First-principles data

Eu2(CO3)3 in C2 / r²SCAN / occupation n_2p per O atom 4.7 / mean energy of the filled oxygen 2p states measured from the valence band edge -3.00 eV
Bi₂PtRh in Pm, #6 / r²SCAN / occupation n_4d per Rh atom 8.5 / band center ε_4d − EF of occupied Rh states -2.10 eV / occupation n_5d per Pt atom 9.1 / band center ε_5d − EF of occupied Pt states -3.30 eV / occupation n_6s per Bi atom 1.8 / band center ε_6s − EF of occupied Bi states -11.16 eV
MgRh2Ir in Cmmm / r²SCAN / occupation n_4d per Rh atom 8.4 / band center ε_4d − EF of occupied Rh states -2.56 eV / occupation n_5d per Ir atom 7.9 / band center ε_5d − EF of occupied Ir states -3.20 eV
Zn₃Cu₂Hf₃ in P6̄2m, #189 / r²SCAN / occupation n_5d per Hf atom 3.4 / band center ε_5d − EF of occupied Hf states -2.12 eV / occupation n_3d per Cu atom 9.6 / band center ε_3d − EF of occupied Cu states -3.86 eV / occupation n_3d per Zn atom 9.9 / band center ε_3d − EF of occupied Zn states -7.25 eV
Ga₄Pt₂La₃ in C2/m, #12 / r²SCAN / occupation n_4s per Ga atom 1.1 / band center ε_4s − EF of occupied Ga states -6.45 eV / occupation n_4p per Ga atom 2.1 / band center ε_4p − EF of occupied Ga states -2.43 eV
Ca6SnO8 in Fm-3m / r²SCAN / occupation n_5s per Sn atom 0.8 / mean energy of the filled tin 5s states measured from the valence band edge -6.43 eV / occupation n_5p per Sn atom 1.0 / mean energy of the filled tin 5p states measured from the valence band edge -2.71 eV / occupation n_2p per O atom 5.3 / mean energy of the filled oxygen 2p states measured from the valence band edge -1.03 eV
Ir₂FeY₂ in Immm, #71 / r²SCAN / occupation n_4d per Y atom 2.0 / band center ε_4d − EF of occupied Y states -2.70 eV / occupation n_3d per Fe atom 6.5 / band center ε_3d − EF of occupied Fe states -3.13 eV / occupation n_5d per Ir atom 8.1 / band center ε_5d − EF of occupied Ir states -2.85 eV
Tl2ZnGeTe4 in I-42m / r²SCAN+rVV10 / occupation n_6s per Tl atom 1.9 / mean energy of the filled thallium 6s states measured from the valence band edge -4.94 eV / occupation n_6p per Tl atom 1.2 / occupation n_3d per Zn atom 10 / mean energy of the filled zinc 3d states measured from the valence band edge -6.93 eV / occupation n_4s per Ge atom 1.4
InHfIr₂ in I4/mmm, #139 / r²SCAN / occupation n_5d per Ir atom 8.0 / band center ε_5d − EF of occupied Ir states -3.00 eV / occupation n_5d per Hf atom 2.9 / band center ε_5d − EF of occupied Hf states -3.43 eV / occupation n_5s per In atom 1.1 / band center ε_5s − EF of occupied In states -7.18 eV
Pt₅RhFe₂ in Pbam, #55 / r²SCAN / occupation n_3d per Fe atom 6.4 / band center ε_3d − EF of occupied Fe states -4.11 eV / occupation n_4d per Rh atom 8.3 / band center ε_4d − EF of occupied Rh states -2.74 eV / occupation n_5d per Pt atom 9.0 / band center ε_5d − EF of occupied Pt states -3.74 eV
Sc3Rh4Ga8 in Fm-3m / r²SCAN / occupation n_3d per Sc atom 2.0 / band center ε_3d − EF of occupied Sc states -2.30 eV / occupation n_4d per Rh atom 8.3 / band center ε_4d − EF of occupied Rh states -2.77 eV / occupation n_4s per Ga atom 1.1 / band center ε_4s − EF of occupied Ga states -7.06 eV
AuPdYLa in Amm2, #38 / r²SCAN / occupation n_4d per Pd atom 9.3 / band center ε_4d − EF of occupied Pd states -3.26 eV / occupation n_5d per Au atom 9.5 / band center ε_5d − EF of occupied Au states -5.34 eV
CeNi2Al5 in Immm / r²SCAN / occupation n_3p per Al atom 2.2 / band center ε_3p − EF of occupied Al states -3.57 eV
Ni₂ScP₂ in P4/nmm, #129 / r²SCAN / occupation n_3d per Sc atom 2.0 / band center ε_3d − EF of occupied Sc states -2.83 eV / occupation n_3d per Ni atom 8.8 / band center ε_3d − EF of occupied Ni states -2.93 eV / occupation n_3p per P atom 3.8 / band center ε_3p − EF of occupied P states -5.25 eV
NbTe₃ in Cmcm, #63 / r²SCAN+rVV10 / occupation n_4d per Nb atom 4.3 / band center ε_4d − EF of occupied Nb states -2.57 eV / occupation n_5s per Te atom 1.8 / band center ε_5s − EF of occupied Te states -11.27 eV / occupation n_5p per Te atom 4.1 / band center ε_5p − EF of occupied Te states -2.97 eV
Sn₂SrBa₂Sb₄ in C2/m, #12 / r²SCAN+rVV10 / occupation n_5p per Ba atom 6.0 / band center ε_5p − EF of occupied Ba states -14.49 eV / occupation n_5s per Sn atom 1.7 / band center ε_5s − EF of occupied Sn states -7.22 eV / occupation n_5p per Sn atom 2.5 / occupation n_5s per Sb atom 1.7